CH2CO(a) → CH2C(a) + O(a) on the Rh(211) facet; RPBE//rev-vdW-DF2 (remark: not checked against measurements); reaction energy at infinite separation of the adsorbed species -0.36 eV
free pair of neutral germanium and osmium atoms, lowest-energy state found, ratio of the interatomic potential to the unscreened nuclear repulsion; scalar-relativistic r2SCAN (remark: not checked against measurements); screening function of the repulsive pair potential at 0.8 Å 0.0110; screening function of the repulsive pair potential at 0.9 Å 0.00751
β-trisilicon tetranitride, tantalum at an interstitial site, charge +1, spin 1, about S6 symmetry, nucleus: Ta with 6 N at 2.40 to 2.41 Å, part of the defect and with the most spin; DFT-HSE06 (remark: transition-metal guests' couplings missed their lab check; much of the isotropic part may be the PAW potential's error; the PAW potential made test molecules' isotropic parts too large; the orbital term is left out, and may be large; the isotropic part lacks core polarization; in a test radical the isotropic part was over 25% off the all-electron value); smallest-magnitude principal value of the ¹⁸¹Ta hyperfine coupling tensor 620 MHz; intermediate-magnitude principal value of the ¹⁸¹Ta hyperfine coupling tensor 622 MHz; largest-magnitude principal value of A(¹⁸¹Ta) 622 MHz
free pair of neutral arsenic and lanthanum atoms, lowest electronic state found, head-on collision, vs. center-of-mass energy; scalar-relativistic MP2 (remark: not checked against measurements); distance of closest approach r_0 at E = 1 eV 1.952 angstrom; distance of closest approach r_0 at E = 3 eV 1.878 angstrom; distance of closest approach r_0 at E = 10 eV 1.716 angstrom; distance of closest approach r_0 at E = 30 eV 1.493 angstrom; distance of closest approach r_0 at E = 100 eV 1.196 angstrom; distance of closest approach r_0 at E = 300 eV 0.924 angstrom
α-PbO2-type (TiO2)_8 cell with Sc occupying 2 and W occupying 1 of the Ti positions, lowest in energy of the arrangements tried, cell shape and volume relaxed, space group P1; r2SCAN+rVV10 (remark: not checked against measurements; the α-PbO2-type cell's phonons weren't tested); min. lattice const. 4.633 angstrom; intermediate lattice parameter 4.970 angstrom; largest of the lattice constants a, b and c 5.558 angstrom; volume per formula unit 31.99 Å³; maximum ionic displacement relative to the ideal sites 0.25 angstrom
HI* dissociation to H* and I* on the Cu(111) surface; optB88-vdW//rev-vdW-DF2 (remark: the same calculation in rev-vdW-DF2 missed its lab check; the path may rise further; only an estimate, as no saddle converged); E_TS − E_IS, with the adsorbed reactant as initial state 0.01 eV; transition-state level on the energy profile, with the gas-phase reactant as zero -0.36 eV
the reaction Ti(CH3CH(CH3)O)3N* → Ti(CH3CH(CH3)O)3* + N* on N/Ti-terminated TiN(100); rev-vdW-DF2 (remark: the saddle has no imaginary mode on a rigid slab); Ti-N bond length in the transition state (breaking bond) 2.13 angstrom; net Bader charge of the adsorbate at the transition state -0.80 e; ZPE difference between transition state and initial state -0.02 eV
bare cubic TaN(100), distorted, F atom (bonded to Ta of the surface; one of 4 alike) of reacted SF6 (split into F2S (on Ta) and 4 × F (on Ta)), coverage 0.65 per nm²; PBEsol ΔSCF on r2SCAN+rVV10 geometries (remark: its lab check passed, but had no case like this; the thin slab distorts; the surface is metastable, as it has a lower form; the slab is probably too thin, so it may be 0.4 eV off; other products may be lower); BE(F 1s) relative to the Fermi edge with single-line experimental calibration 684.20 eV
NiW3B3 (space group Cmcm), r²SCAN geometry, a < b < c setting; LAK + Boltzmann transport with a constant relaxation time (remark: the same calculation in r2SCAN missed its lab check on Hall coefficients for a constant mean free path); low-field Hall coefficient R_0 for H ∥ a at T = 295 K -3.65 ×10⁻¹⁰ m³/C; ordinary Hall effect (OHE) coefficient in a weak b-axis magnetic field at 295 K (negative for electrons) -2.13 ×10⁻¹⁰ m³/C; low-field ordinary Hall coefficient R_H at 295 K for B ∥ c -4.13 ×10⁻¹⁰ m³/C; 295 K ordinary Hall coeff. (low field, avg. over directions, − for electrons, + for holes) -3.30 ×10⁻¹⁰ m³/C
hydroxylated α-cristobalite SiO2(101) (single silanols, 4.9 OH/nm²), C atom (in C6H16HfN2; bonded to 3 H and N; one of 2 alike) of the adsorbed product of the step O-H* + O-Hf(NEtMe)3* → (O)2Hf(NEtMe)2* + HNEtMe (earlier: Hf(NEtMe)4 binds at O-H and loses NEtMe as HNEtMe), adsorbate coverage of 0.61 per nm²; HSE06 ΔSCF on r2SCAN+rVV10 geometries (remark: its lab check passed, but had no case like this; the product may have lower forms); C 1s BE (vs. E_vac of the adsorbate-free surface, one-point calibration to experiment) 291.24 eV
Ta in place of Hf paired with N in place of O at the 180° domain wall on (010) in polar orthorhombic (Pca21) Hf0.5Zr0.5O2, with the tetragonal pattern reversed and the polar layers in register, which is locally Pbca, cations ordered in planes that alternate along c, charge 0, defect at (0, 0, 0) and (0.25, -0.25, -0.25) of the non-polar parent's cell, 3-fold O site, one defect per 53 Å² of wall; r2SCAN on r2SCAN+rVV10 geometries (remark: not checked against measurements); energy of attraction between the defect and the domain wall (negative if they repel) -0.004 eV; absolute difference in defect energy between the two domains 0.369 eV
gas-phase reaction ZrF3 → ZrF2 + F; a collision-limit estimate on r2SCAN-D4//PBE0-D3(BJ) with Lindemann falloff (remark: not checked against measurements; a ground state's spin is unsure); upper-limit log10 k (k in s⁻¹) at 300 °C with 100 Pa of N2 as bath gas -46.4
polar orthorhombic (Pca21) ZrO2 with Be on 3.12% of the cation sites and compensating vacancies on 1.56% of the O sites, (001) film at -2% biaxial strain, one quasi-random Zr31BeO63 cell, single domain, axis 1 the long one and 3 along the polarization as counted from fluorite; DFT (LDA) (remark: not checked against measurements); C44 81 GPa; C55 86 GPa; C66 128 GPa
Ge(001)(2×1)-H, band of the rock of GeH2 bonded to two Ge (one mode per cell) at the reacting site before the step H* + H* → H2(g) (with both atoms from the first of two neighbouring top atoms that aren't dimerised (GeH-H and GeH-H); each site atom also has an outer H), computational cell 2.6 nm² in area; DFT-PBEsol (remark: not checked against measurements; rough, from few k-points); IR intensity per cell summed over both in-plane directions 36 km/mol
N replacing O in the Ti3AlC(001) / a-HfO2 / Ti3AlC(001) stack, at interface 1, 1.6 Å away from the last atomic plane of the electrode, bonded to 1×Al and 2×Hf, 7.2×10¹³ cm⁻²; DFT-PBEsol (remark: one site in one model); electron transfer to the electrode from the defect (QTAIM/Bader), number of electrons -0.36; q_B(N), the net Bader charge -1.90 e
am-InGaZnO4, Ga atom (bonded to 5 O; 3.90 Å from the defect) at an O vacancy (charge 0; the missing O was bonded to 2 In, 1 Ga and 1 Zn; nearest metals Ga at 1.4 Å, In at 2.0 Å, Zn at 2.5 Å, In at 2.7 Å and Zn at 3.2 Å); DFT-r2SCAN (remark: not checked against measurements; a learned potential made the glass; with the core hole its sign may differ); initial-state Ga 1s binding energy relative to the average for gallium in the defect-free film 0.07 eV; change in the atom's initial-state Ga 1s binding energy on introducing the defect -0.06 eV
corundum-type gallium sesquioxide, germanium substitutional on gallium, q = +1, defect density 1×10²⁰ cm⁻³, without phonon-carrier scattering; HSE06 (partly with r2SCAN force constants) + T-matrix and Boltzmann transport (remark: the same calculation in r2SCAN missed its lab check on dopants that give free carriers; the defect's scattering is probably a little low); in-plane (⊥ c) lattice thermal conductivity at 300 K 14.0 W/m·K; κ_L ∥ c at 300 K 15.4 W/m·K
the gas-phase dissociative ionization e⁻ + TiClI → TiCl + I⁺ + 2 e⁻; B2GP-PLYP-D3(BJ)//ωB97X-D3(BJ) (remark: not checked against measurements; includes a large, rough spin-orbit shift); thermochemical threshold at 0 K 13.97 eV
hydroxylated monoclinic HfO2(-111), with 2.3 terminal OH and 2.3 bridging OH per nm², reaction O-H* + SiMe3(NC4H8) → O-SiMe3* + pyrrolidine (first ligand exchange), 1.31 nm² cell; HSE06-D3(BJ)//r2SCAN+rVV10 (remark: r2SCAN+rVV10 missed its lab check on barriers; a lower path may exist; the barrier may be largely the molecule's release from another site); energy barrier measured from the adsorbed state 1.12 eV; E_TS − E(separated reactants) -0.35 eV; energy barrier of the reverse surface reaction, from adsorbed products 1.43 eV; energetic span of the reaction path, desorption included (largest rise from any state to a later one) 1.12 eV
gaseous Cu(acac)(NH3), name: (acetylacetonato)(ammine)copper; binary-encounter-Bethe (BEB) theory on Hartree-Fock orbitals with an ωB97M-V threshold (remark: not checked against measurements; its ionization threshold is unsure; Hartree-Fock's electronic state may differ from DFT's); electron-impact ionization rate constant (Maxwellian EEDF, T_e = 2 eV) 9.4e-16 m³/s; electron-impact ionization rate constant (Maxwellian EEDF, T_e = 3 eV) 5.1e-15 m³/s; electron-impact ionization rate constant (Maxwellian EEDF, T_e = 5 eV) 2.6e-14 m³/s; electron-impact ionization rate constant (Maxwellian EEDF, T_e = 10 eV) 1.3e-13 m³/s
a-InGaZnO (In:Ga:Zn = 2:1:3), O atom (bonded to 1 In, 1 Ga and 1 Zn; 2.79 Å from the defect) at an O vacancy holding one H (charge -1; as H on metal; the missing O was bonded to 2 In, 1 Ga and 1 Zn; nearest metals In at 2.1 Å, Zn at 2.1 Å, Ga at 2.1 Å, In at 2.2 Å and Zn at 3.3 Å); DFT-r2SCAN (remark: such values missed their lab check; a learned potential made the glass; metals trap two of the electrons, and in HSE06 such forms are almost never as stable as charge +1; includes a lasting rearrangement of the glass); nuclear quadrupole coupling constant C_Q of ¹⁷O 4.55 MHz; asymmetry parameter of the nuclear quadrupole interaction 0.30
reaction Si2H6* + Br* → SiH3SiH2* + HBr* on Si/Ti-terminated C54-TiSi2(131) (axes a < b < c); rev-vdW-DF2 (remark: not checked against measurements; an adsorbate has partly split); reaction energy at infinite separation of the adsorbed species 1.47 eV
a-InGaZnO (In:Ga:Zn = 1:2:1), Zn atom (neighbours O at 1.96, 1.96, 1.99 and 2.07 Å; nearest metal Ga at 3.00 Å; 4.67 Å from the defect) at an O vacancy (charge +1; the missing O was bonded to 1 In and 2 Ga; nearest metals Ga at 1.8 Å, Ga at 2.3 Å, In at 3.3 Å, In at 3.3 Å and Ga at 3.5 Å); DFT-r2SCAN (remark: not checked against measurements; a learned potential made the glass; the isotropic part lacks core polarization; this form is never the stable one in HSE06); ⁶⁷Zn isotropic hyperfine parameter A_iso 24.0 MHz; principal ⁶⁷Zn HFCC (smallest in magnitude) 23.1 MHz; principal ⁶⁷Zn hyperfine coupling constant of intermediate magnitude 23.4 MHz; ⁶⁷Zn HFC tensor principal value of greatest magnitude 25.5 MHz
diamond cubic elemental silicon, pair made of substitutional antimony and hydrogen at an interstitial site, global-minimum configuration found for each charge state; DFT-HSE06 (remark: the pair may not be bound; a charge isn't stable at this strain); ΔE_f at -2% biaxial strain in the (001) plane, lowest-energy defect orientation, q = +2, E_F = E_VBM 506 meV; ΔE_f at +2% biaxial strain in the (001) plane, lowest-energy defect orientation, q = +2, E_F = E_VBM 8 meV; change in defect formation energy at -1% strain under uniaxial stress along [110] for charge state +2, most favorable orientation, Fermi level at the VBM 208 meV